Simulation summary

compound, space group, theory, result
Sc2Rh2Zn15, R-3m, DFT (r2SCAN), interband ε2 at 0.5 eV 165; interband ε2 at 0.75 eV 91; interband ε2 at 1 eV 59; interband ε2 at 1.25 eV 36; interband ε2 at 1.5 eV 24; interband ε2 at 2 eV 16
Y4AsTe2S, "P2/m, #10", r2SCAN+rVV10, orbital-resolved DOS at EF for Y 4d (eV⁻¹ per Y atom) 0.61; orbital-resolved DOS at EF for As 4s (eV⁻¹ per As atom) 0.006; orbital-resolved DOS at EF for As 4p (eV⁻¹ per As atom) 0.062; orbital-resolved DOS at EF for Te 5s (eV⁻¹ per Te atom) 0.005; orbital-resolved DOS at EF for Te 5p (eV⁻¹ per Te atom) 0.082; orbital-resolved DOS at EF for S 3p (eV⁻¹ per S atom) 0.042
La21Mn8C12Sb7, "Fm-3m, #225", DFT (r2SCAN), optical reflectivity R at 450 nm 37 %; optical reflectivity R at 550 nm 40 %; optical reflectivity R at 633 nm 38 %; optical reflectivity R at 650 nm 39 %
C14H13ClO4, "P-1, #2", r2SCAN+rVV10, calculated Eg (direct) 3.02 eV
HgGaTeCl, "P3m1, #156", r2SCAN+rVV10 shifted to the HSE06 gap, calculated absorption edge offset above Eg 0.24 eV; direct-transition absorption onset at α = 10 × 10⁴ cm⁻¹ 2.77 eV; α at 589 nm (direct transitions only) 0.00 per μm; theoretical maximum power conversion efficiency of a 0.5 μm thick solar cell from direct absorption 11.9 %
K5AuPoO2, "P4/mmm, #123", hybrid DFT (HSE06), calculated Eg (direct) 2.54 eV; calculated band-gap energy (incl. SOC) 1.74 eV; calculated minimum direct band gap with spin-orbit coupling 2.10 eV
Y2Pt3CuAl4, "P-4m2, #115", DFT (r2SCAN), unscreened Drude plasma energy 4.76 eV; lowest bare plasma energy over all polarisations 3.21 eV; lowest plasmon energy 14.85 eV; plasmonic FOM (−Re ε/Im ε) at 633 nm 0.88; total solar absorptance of an opaque surface 33 %; daylight transmission at 10 nm thickness 38 %
FrK2Au3Bi2, "R-3m, #166", r2SCAN+rVV10 shifted to the HSE06 gap, calculated absorption edge offset above Eg 0.22 eV; direct-transition absorption onset at α = 10 × 10⁴ cm⁻¹ 1.77 eV; α at 589 nm (direct transitions only) 36 per μm; theoretical maximum power conversion efficiency of a 0.5 μm thick solar cell from direct absorption 26.5 %
C6H5O3N, P21/m, r2SCAN+rVV10, mean atoms-in-molecules (AIM) charge on C 0.45 e; mean atoms-in-molecules (AIM) charge on H 0.23 e; mean atoms-in-molecules (AIM) charge on O -1.04 e; mean atoms-in-molecules (AIM) charge on N -0.73 e
Tl3Np3TiS8, "R-3m, #166", r2SCAN+rVV10, DOS at the Fermi level (SOC included) 0.23 per eV per atom
BiNpO4, P4/mmm, DFT (r2SCAN), net magnetic moment μ 0.3 μB/atom
Zn12Al17, "I-43m, #217", DFT (r2SCAN), volume-normalised absorption cross-section of a small spherical particle in water over 400–700 nm 2.8 μm²/μm³; volume-normalised absorption cross-section of a small spherical particle in water over 700–1350 nm 0.76 μm²/μm³